C6H14ClNO (P2_1, no. 4) / r²SCAN+rVV10 shifted to the HSE06 gap / onset of direct absorption at 1 per μm 7.25 eV / computed onset above band gap 0.41 eV / onset of direct absorption at 10 per μm 7.60 eV / direct absorption at 589 nm 0.00 per μm / efficiency of an ideal solar cell 0.5 μm thick by direct absorption 0.0 %
Na2Ca3Cl8 (C2/m, no. 12) / r²SCAN+rVV10 shifted to the HSE06 gap / onset of direct absorption at 1 per μm 6.97 eV / computed onset above band gap 0.11 eV / onset of direct absorption at 10 per μm 7.26 eV / direct absorption at 589 nm 0.00 per μm / efficiency of an ideal solar cell 0.5 μm thick by direct absorption 0.0 %